| Formula | Case | Method | Total spin population on the C atoms [electrons] | Total spin population on the Si atoms [electrons] |
|---|---|---|---|---|
| zinc-blende SiC | vacancy–vacancy defect pair (VSi–VC), 3C polytype, charge state -1, S = 1/2, approximately Cs symmetry | DD-PBE0 on HSE06 geometries | 0.96 | 0.04 |